DFT results

Formula, Space group, System, Method, Remark, Result
CH3 adlayer on the Si-terminated CoSi2 (111) facet, -, slab area 1.12 × 10⁻¹⁴ cm² per cell, rev-vdW-DF2, "not checked against measurements; the surface itself rearranges; at best metastable in rev-vdW-DF2; a forced packing, past saturation; the thin slab's top layer has slid", "average chemisorption or physisorption energy per adsorbate at 11.7 per nm², negative if bound -1.67 eV"
hafnium orthosilicate, I4_1/amd, "fluorine dopant on an oxygen site (F_O), charge 0, spin 1/2, about Cs symmetry, nucleus: F with 2 Hf at 2.09 to 2.24 Å and 1 O at 2.39 Å, part of the defect, 2.56 Å from the atom with the most spin", HSE06, this charge is never the stable one; in a test radical the isotropic part was over 25% off the all-electron value, principal value of A(¹⁹F) with the smallest magnitude 1.93 MHz; intermediate-magnitude principal value of the ¹⁹F hyperfine tensor -2.66 MHz; principal value of A(¹⁹F) with the largest magnitude -3.02 MHz; core-polarization contribution to the isotropic ¹⁹F hyperfine constant -0.10 MHz
lone copper adatom on a pseudomorphic Ag monolayer film on W(110), -, -, RPBE, the same calculation in r2SCAN+rVV10 missed its lab check on metal adatoms; the clean slab's structure differs between functionals; the added element's arrangement is assumed, adsorption energy referenced to the isolated gas-phase atom (negative if bound) -2.233 eV
SiBr3N(CH3)2 on Si-terminated tetragonal MoSi2(112), -, -, r2SCAN+rVV10//rev-vdW-DF2, the same calculation in rev-vdW-DF2 missed its lab check, "adsorption energy (negative values indicate binding) -1.09 eV; formation energy, gas references CH4, NH3, SiH4, HBr and H2 -1.95 eV"